InGaZnO4 quenched into the amorphous state at 270 K ps⁻¹, O atom (bonded to 1 In and 2 Ga at 1.82 to 2.17 Å), no defects, quench #6 by r2SCAN with semicore states (remark: such values missed their lab check; a learned potential made the glass) → quadrupole coupling C_Q of ¹⁷O 4.81 MHz